Simulation summary

We ran r2SCAN+rVV10 on a (0001) slab of Mo1 O9 Te3 [P31c, no. 159] and found that its surface energy is 0.2 J/m2.

We ran DFT-r2SCAN on In6GaSnO12 [R-3] and found that its formation energy is -1.8 eV/atom.